Simulation summary

- orthorhombic scandium aluminum nitride (Sc5AlN6) in Cmmm, #65, neutral interstitial H, 24-atom supercell: r2SCAN+rVV10 theoretical maximum bandgap in the neighbourhood of the Fermi energy 0.662 eV, theoretical occupied-unoccupied gap 0.000 eV
- monoclinic Cs2UO2Cl4 in C2/m, #12: DSH theoretical maximum bandgap in the neighbourhood of the Fermi energy 7.053 eV, theoretical occupied-unoccupied gap 7.053 eV
- Ti3SiO8 in Cm: HSE06 hybrid DFT theoretical maximum bandgap in the neighbourhood of the Fermi energy 4.408 eV, theoretical occupied-unoccupied gap 4.408 eV
- monoclinic cadmium gallium oxide (CdGa4O7) in C2/c, #15, Hg substituting for Ga (site 2 of 2), site fraction 1/8: GW (G₀W₀@r2SCAN) (remark: doubtful) theoretical maximum bandgap in the neighbourhood of the Fermi energy 1.655 eV
- orthorhombic ordered Cd0.25Hg0.25Zn0.5Te in Pmm2, #25: DD-RSH-CAM theoretical maximum bandgap in the neighbourhood of the Fermi energy 1.520 eV, theoretical occupied-unoccupied gap 1.520 eV
- corundum-type In2O3 in R-3c, Pd substituting for In, 1 in 12: r2SCAN-L theoretical maximum bandgap in the neighbourhood of the Fermi energy 1.220 eV, theoretical occupied-unoccupied gap 0.000 eV; vs lab value: undoped In2O3 (corundum type, R-3c): band gap 3.0 eV (approximate)
- hexagonal Lu2O2Se in P63/mmc, #194: HSE12 theoretical maximum bandgap in the neighbourhood of the Fermi energy 3.292 eV, theoretical occupied-unoccupied gap 3.292 eV
- tetragonal Sr4GeS5 in I4, #79, neutral S vacancy defect (5-fold site), 40-atom supercell: HSE06 hybrid DFT theoretical maximum bandgap in the neighbourhood of the Fermi energy 1.575 eV, theoretical occupied-unoccupied gap 1.575 eV